First-principles data

| Formula | System | Method | Remark | Result |
|---|---|---|---|---|
| unsupported (011) nanosheet comprising 8 cationic layers of orthorhombic Pca21-Hf0.5Zr0.5O2 | polar axis c, Hf and Zr in alternate planes, with 3 × (O added as a peroxide) on each face per 37 Å² cell | r²SCAN on r²SCAN+rVV10 geometries | not checked against measurements; includes the effect of the field from its faces' net charge; the bare film is only metastable | surface peroxide formation energy E_f per extra O atom (bare slab reference, O2 reservoir, negative if favorable) 0.466 eV |
| unsupported (010) nanosheet comprising 6 cationic layers of orthorhombic Pca21-ZrO2 | polar axis c, with 2 × (O replaced by 2 F) on each face per 27 Å² cell | r²SCAN+rVV10 | not checked against measurements; the bare film is only metastable; it may have no barrier to the lower form; only metastable | E(products) − E(reactants) per O replaced by 2 F when the clean slab reacts with HF and liberates H2O -2.590 eV; change in ionization potential relative to the bare film (from the bulk VBM, averaged over both surfaces) 1.19 eV |
| a free-standing (100) film of 6 cation layers cut from cubic (Fm-3m) HfO2 | with 2 H2O taken up on each face per 25 Å² cell | HSE06 on r²SCAN+rVV10 geometries | the same calculation in r2SCAN+rVV10 missed its lab check; the film left that phase as it relaxed, and what it became depends on the search; the bare film was held to its symmetry | binding energy per adsorbed H2O relative to the pristine film (negative for favorable binding) -2.386 eV |